A random alloy of Fe₂Mn₀.₂₅V₀.₇₅Al (#225) was studied in DFT (r2SCAN) (remark: HSE06's gap comes out narrower than the semilocal one, so one of them is wrong), where its site-averaged size of the atomic-sphere spin moment on iron equals 0.07 μB and its site-averaged size of the atomic-sphere spin moment on manganese equals 2.62 μB.

Within r2SCAN with HSE06 band edges, N vacancy in Ta3N5 (Cmcm) (site 8f at 0 0.05 0.12) (remark: further charges may be stable) is found to have a trap level E_t − E_v (+1/+3) of 1.82 eV and a trap depth E_c − E_t (+1/+3) of 0.41 eV.

Within RPA+ on r2SCAN's orbitals, Ni hopping between interstitial positions in rutile titania (charge state +2, unpaired electrons: 2) (remark: By the program's test, r2SCAN's top is a crossing of two electronic states, and not a smooth saddle; this method missed its lab check) is found to have an E_mig for diffusion along [0 0 1] of 0.88 eV.

F on O's site next to a vacancy of O in ZrSiO4 (I41/amd) was studied in hybrid DFT (HSE06) (remark: shallow levels aren't counted), where its most positive stable net charge equals 3 e and its most negative thermodynamically stable charge state equals -2 e.

Within DFT (r2SCAN), a random alloy of Mg₀.₈₇₇Sn₀.₁₂₃O (#225) (remark: The cell didn't keep the structure that is given, since its atoms moved up to 1.1 Å from their sites and it was strained by 7%, so its values are those of a distorted form) is found to have a formation energy from the elements of -2.60 eV per atom.

Within hybrid DFT (HSE06), a (0 0 1)-oriented surface of vanadyl trifluoride (VOF₃) (#14) (top layer F, then O, from the bulk band edges) is found to have an E_vac − E_CBM of 5.82 eV.

The point defect V_Y[0] in NaCl-type yttrium bismuthide (Y-rich limit) was studied in r2SCAN+rVV10, where its formation energy before geometry optimization equals 4.46 eV.

Within r2SCAN with HSE06 band edges, the point defect N_In in In₃GaN₄ (#8) (Wyckoff 2a, (x, y, z) = (0, 0, 0), μ_i fixed by the compound's decomposition products) (remark: further charges may be stable) is found to have a defect formation energy at mid-gap of 4.75 eV.

The (In_Si + Zn_Si) complex in diamond cubic silicon was studied in hybrid DFT (HSE06), where its E_b for Fermi energy at the valence band edge (> 0 is attractive) equals 1.41 eV, its E_b for Fermi energy at mid-gap (> 0 is attractive) equals 1.03 eV, its E_b for Fermi energy at the conduction band edge (> 0 is attractive) equals -0.06 eV and its E_b for neutral pair from neutral constituents (> 0 is attractive) equals 1.41 eV.

Within hybrid DFT (HSE06), a (1 1 1)-oriented surface of half-Heusler yttrium palladium bismuthide (top layer Bi, then Pd, from the bulk band edges) is found to have an E_vac − E_VBM of 4.70 eV.

A (10-11)-oriented surface of Sc₂GeS (#166) (top layer half a plane of Ge, then Sc) was studied in DFT (r2SCAN), where its E_surf equals 1.54 J m-2.

The point defect Hᵢ in CdBeS₂ (#33) (defect formation energy minimized over growth conditions) was studied in r2SCAN with HSE06 band edges, where its defect formation energy at mid-gap equals 1.98 eV.

The (10-1) surface of Bi3AuO6 (P2/m) (ending in half a plane of Bi over 2 O) was studied in DFT (r2SCAN), where its outward displacement of the outermost Bi atoms relative to the slab centre equals -0.03 Å.

Within r2SCAN+U, a (0 0 1)-oriented surface of NiGeO₃ (#51) (top layer O, then Ge and 2 O, from the bulk band edges) is found to have an E_vac − E_CBM of 5.79 eV.

Se on Zn's site in Zn4SeS3 (P-43m) was studied in r2SCAN with HSE06 band edges, where its free-to-bound emission linewidth at 300 K (hole capture in charge state -1) equals 0.60 eV.

Within hybrid DFT (HSE06), the point defect F_S in Cu₂In₂Se₃S (#5) is found to have a trap level E_t − E_v (0/+1) of 0.88 eV and a donor ionization energy (0/+1) of 0.00 eV.

The (101) surface of HfVGe (P4/nmm) (ending in Hf over Hf) was studied in DFT (r2SCAN), where its E_vac − E_F equals 3.80 eV.

α-Bi2O2(SeO3) (Aem2) was studied in r2SCAN+rVV10, where its theoretical VBM–CBM gap equals 3.32 eV.

The (001) surface of RhAsS (Pca21) (ending in As over Rh, from the bulk band edges) was studied in hybrid DFT (HSE06), where its E_vac − E_VBM equals 6.34 eV.

Within DFT (r2SCAN), the point defect V_N[0] in alpha-silicon nitride (N-rich growth conditions, 6c site at fractional coordinates (0.0, 0.69, 0.04)) is found to have a formation energy before geometry optimization of 6.44 eV and a change in total magnetization of 1 μB.

A (0001)-oriented surface of MgB₉N (#166) (top layer Mg, then 3 B) was studied in DFT (r2SCAN), where its outward displacement of the outermost Mg atoms relative to the slab centre equals -0.08 Å.

The point defect Hᵢ in Zn₃Se₂S (#9) was studied in r2SCAN with HSE06 band edges, where its trap level E_t − E_v (−1/+1) equals 1.74 eV and its trap depth E_c − E_t (−1/+1) equals 0.93 eV.

A (1 1 -1)-oriented surface of Fe₂O(SO₄)₂ (#12) (top layer O (out of OS), then O, S (out of OS) and O, from the bulk band edges) was studied in r2SCAN+U, where its E_vac − E_VBM equals 9.55 eV.

The (100) surface of Pt2B (Pnnm) (ending in half a plane of Pt over B) was studied in DFT (r2SCAN), where its E_surf equals 1.93 J m-2.

Within r2SCAN+rVV10 with HSE06 band edges, O on P's site in CdSnAsP (I212121) (in the growth that favours it most) (remark: further charges may be stable) is found to have a defect formation energy of the +1 charge state for E_F at the valence band edge of 1.35 eV, a defect formation energy of the 0 charge state for E_F at the valence band edge of 2.07 eV and a defect formation energy of the -1 charge state for E_F at the valence band edge of 2.69 eV.

Within DFT (r2SCAN), the (110) surface of L12 Ni3Sn (Pm-3m) (ending in 2 Ni over NiSn) is found to have an E_vac − E_F of 4.21 eV.

Within DFT (r2SCAN), a (10-10)-oriented surface of Y₂PtSi₃ (#191) (top layer half a plane of Y, then 2 Si) is found to have an E_surf of 1.65 J m-2.

Within hybrid DFT (HSE06), the (La_Hf + Hᵢ) complex in monoclinic hafnium dioxide (#14) (remark: the host may rearrange around La_Hf–H_i(+2); the host may rearrange around La_Hf(+2)) is found to have an E_b for Fermi level at the host's own trapped hole's level (> 0 is attractive) of 0.00 eV.

F on Se's site in WMoSe4 (P-6m2) (site 2i at 2/3 1/3 0.37, in the growth that favours it most) was studied in r2SCAN+rVV10 with HSE06 band edges, where its defect formation energy at mid-gap equals 1.66 eV.

A (1 1 0)-oriented surface of antifluorite distrontium silicide (top layer Sr₂Si, then Sr₂Si, from the bulk band edges) was studied in DFT (r2SCAN), where its E_vac − E_VBM equals 3.17 eV.

Within r2SCAN with HSE06 band edges, the point defect Fᵢ in β-gallia is found to have a trap level E_t − E_v (+2/+3) of 0.26 eV, a trap depth E_c − E_t (+2/+3) of 3.92 eV, a trap level E_t − E_v (+1/+2) of 0.97 eV, a trap depth E_c − E_t (+1/+2) of 3.21 eV, a trap level E_t − E_v (−1/+1) of 1.80 eV and a trap depth E_c − E_t (−1/+1) of 2.38 eV.

The point defect F_O in BiZn₂VO₆ (#2) (site multiplicity 2, Wyckoff letter i, coordinates 0.36, 0.19, 0.49) was studied in r2SCAN with HSE06 band edges (remark: further charges may be stable), where its E_ZPL (hole capture, initial charge 0) equals 3.21 eV, its lattice reorganization energy λ (h⁺ capture, initial q = 0) equals 0.78 eV, its average phonon energy for hole capture in charge state 0 equals 75 meV, its lower-bound Huang-Rhys factor for capture of a hole by the defect with charge 0 equals 10.3, its classical activation energy for non-radiative capture of a hole by the defect with charge 0 equals 1.91 eV and its PL peak position for radiative hole capture by the 0 charge state equals 2.44 eV.